Calculated properties

At the HSE06 on r2SCAN+rVV10 geometries level, layered hexagonal GaN (layers constrained to be planar) co-doped with 4.17% Mg on the cation sublattice and 4.17% O on the anion sublattice (zero external stress, random alloy modelled by one Ga46Mg2N46O2 SQS) (remark: not checked against measurements) shows a total energy difference with respect to the wurtzite phase of 447.0 meV per formula unit.
At the HSE06 on r2SCAN+rVV10 geometries level, Ga0.75Sc0.25N, layered hexagonal, buckling suppressed by constraint, In dopant on 2.08% of cation sites (zero external stress, random alloy modelled by one Ga35Sc12InN48 SQS) (remark: not checked against measurements) shows a total energy difference with respect to the wurtzite phase of 276.4 meV per formula unit.